Computed values

| Formula | Functional | Remark | Result |
|---|---|---|---|
| interface of aluminum antimonide with Ga0.9375Al0.0625Sb, (001) orientation, at the in-plane lattice constant of GaSb | HSE06+SOC | - | CBO (second layer relative to the first layer) -0.401 eV; VBO (first layer relative to the second layer) -0.415 eV; calculated energy gap of the first layer 1.456 eV; calculated energy gap of the second layer 0.640 eV |
| interface of In0.125Ga0.875As0.125Sb0.875 with In0.5625Ga0.4375As0.5625Sb0.4375, (001) orientation, at the in-plane lattice constant of InAs | HSE06+SOC | - | CBO (second layer relative to the first layer) -0.392 eV; VBO (first layer relative to the second layer) 0.240 eV; calculated energy gap of the first layer 0.422 eV; calculated energy gap of the second layer 0.271 eV |
| SrZr0.5Ti0.5O3/CaZr0.75Ti0.25O3 on SrTiO3(001) | a dielectric-dependent hybrid+SOC | this method failed a lab check: barrier for electrons | CBO (second layer relative to the first layer) 0.181 eV |
| interface of Mg0.9375Cd0.0625S with Zn0.375Mg0.625S0.9375Se0.0625, (001) orientation, at the in-plane lattice constant of GaAs | HSE06+SOC | - | CBO (second layer relative to the first layer) -0.093 eV; VBO (first layer relative to the second layer) -0.449 eV; calculated energy gap of the first layer 4.288 eV; calculated energy gap of the second layer 3.745 eV |
| interface of BiSc0.75Al0.25O3 with NaSb0.5Nb0.5O3, (001) orientation, at the in-plane lattice constant of SrTiO3 | a dielectric-dependent hybrid+SOC | this method failed a lab check: barrier for electrons | CBO (second layer relative to the first layer) -0.073 eV |
| interface of germanium with Ga0.75In0.25As, (110) orientation, at the in-plane lattice constant of Ge | HSE06+SOC | this method failed a lab check: barrier for electrons | CBO (second layer relative to the first layer) -0.169 eV |
| In0.3125Al0.6875As0.9375P0.0625/InP on InP(001) | HSE06+SOC | - | CBO (second layer relative to the first layer) -0.505 eV; VBO (first layer relative to the second layer) 0.158 eV; calculated energy gap of the first layer 1.731 eV; calculated energy gap of the second layer 1.384 eV |
| interface of AlP0.125As0.875 with Ga0.1875Al0.8125As, (001) orientation, at the in-plane lattice constant of GaAs | HSE06+SOC | - | CBO (second layer relative to the first layer) 0.156 eV; VBO (first layer relative to the second layer) -0.163 eV; calculated energy gap of the first layer 1.974 eV; calculated energy gap of the second layer 1.967 eV |
| GaAs/Si0.0625Ge0.9375 on GaAs(110) | HSE06+SOC | this method failed a lab check: barrier for electrons | CBO (second layer relative to the first layer) -0.031 eV |
| Si0.59375Ge0.40625/Si0.375Ge0.625 on Si(001) | HSE06+SOC | - | CBO (second layer relative to the first layer) 0.090 eV; VBO (first layer relative to the second layer) -0.229 eV; calculated energy gap of the first layer 0.831 eV; calculated energy gap of the second layer 0.693 eV |
| interface of InP0.5625As0.4375 with In0.625Ga0.375As0.1875P0.8125, (001) orientation, at the in-plane lattice constant of InP | HSE06+SOC | - | CBO (second layer relative to the first layer) 0.220 eV; VBO (first layer relative to the second layer) 0.075 eV; calculated energy gap of the first layer 0.896 eV; calculated energy gap of the second layer 1.192 eV |
| interface of gallium arsenide with Al0.5625Ga0.4375As0.8125P0.1875, (001) orientation, at the in-plane lattice constant of GaAs | HSE06+SOC | - | CBO (second layer relative to the first layer) 0.226 eV; VBO (first layer relative to the second layer) 0.389 eV; calculated energy gap of the first layer 1.304 eV; calculated energy gap of the second layer 1.920 eV |
| interface of β-Ga1.25Al0.75O3 with β-Al0.25In0.25Ga1.5O3, (001) orientation, at the in-plane lattice constant of β-Al0.5Ga1.5O3 | a dielectric-dependent hybrid+SOC | - | CBO (second layer relative to the first layer) -0.658 eV; calculated energy gap of the first layer 5.868 eV; calculated energy gap of the second layer 5.112 eV |
| interface of AlAs0.5625P0.25Sb0.1875 with germanium, (110) orientation, at the in-plane lattice constant of Ge | HSE06+SOC | this method failed a lab check: barrier for electrons | CBO (second layer relative to the first layer) 0.104 eV |
| interface of AgNb0.75Ta0.25O3 with KNb0.5Ta0.5O3, (001) orientation, at the in-plane lattice constant of KNb0.5Ta0.5O3 | a dielectric-dependent hybrid+SOC | this method failed a lab check: barrier for electrons | CBO (second layer relative to the first layer) 0.220 eV |
| interface of Mg0.75Zn0.25Se with ZnTe0.6875S0.3125, (001) orientation, at the in-plane lattice constant of InP | HSE06+SOC | - | CBO (second layer relative to the first layer) -0.030 eV; VBO (first layer relative to the second layer) -1.326 eV; calculated energy gap of the first layer 3.108 eV; calculated energy gap of the second layer 1.752 eV |
| interface of Pb0.5Ba0.5TiO3 with KSb0.25Nb0.75O3, (001) orientation, at the in-plane lattice constant of SrTiO3 | a dielectric-dependent hybrid+SOC | this method failed a lab check: barrier for electrons | CBO (second layer relative to the first layer) -0.477 eV |
| interface of Al0.625In0.375P with Al0.9375In0.0625As, (001) orientation, at the in-plane lattice constant of GaAs | HSE06+SOC | - | CBO (second layer relative to the first layer) 0.105 eV; VBO (first layer relative to the second layer) -0.323 eV; calculated energy gap of the first layer 2.141 eV; calculated energy gap of the second layer 1.923 eV |
| interface of Ga0.1875In0.8125As with In0.125Al0.875As0.8125Sb0.1875, (110) orientation, at the in-plane lattice constant of InP | HSE06+SOC | - | CBO (second layer relative to the first layer) 0.950 eV; VBO (first layer relative to the second layer) 0.302 eV; calculated energy gap of the first layer 0.460 eV; calculated energy gap of the second layer 1.712 eV |
| interface of Ca0.5Pb0.5Hf0.5Ti0.5O3 with strontium stannate, (001) orientation, at the in-plane lattice constant of KTaO3 | a dielectric-dependent hybrid+SOC | this method failed a lab check: barrier for electrons | CBO (second layer relative to the first layer) -0.598 eV |
| interface of Ca0.5Ba0.5SnO3 with Pb0.5Sr0.5HfO3, (001) orientation, at the in-plane lattice constant of Ca0.5Ba0.5SnO3 | a dielectric-dependent hybrid+SOC | this method failed a lab check: barrier for electrons | CBO (second layer relative to the first layer) 1.731 eV |
| interface of AlSb0.875As0.125 with Ga0.6875Al0.3125Sb, (001) orientation, at the in-plane lattice constant of GaSb | HSE06+SOC | - | CBO (second layer relative to the first layer) -0.148 eV; VBO (first layer relative to the second layer) -0.376 eV; calculated energy gap of the first layer 1.508 eV; calculated energy gap of the second layer 0.984 eV |
| interface of germanium with Si0.34375Ge0.625Sn0.03125, (110) orientation, at the in-plane lattice constant of Ge | HSE06+SOC | - | CBO (second layer relative to the first layer) -0.016 eV; VBO (first layer relative to the second layer) 0.193 eV; calculated energy gap of the first layer 0.716 eV; calculated energy gap of the second layer 0.893 eV |
| interface of In0.375Ga0.625As0.5625Sb0.4375 with Al0.8125Ga0.1875As0.6875Sb0.3125, (001) orientation, at the in-plane lattice constant of InP | HSE06+SOC | - | CBO (second layer relative to the first layer) 0.570 eV; VBO (first layer relative to the second layer) 0.530 eV; calculated energy gap of the first layer 0.423 eV; calculated energy gap of the second layer 1.523 eV |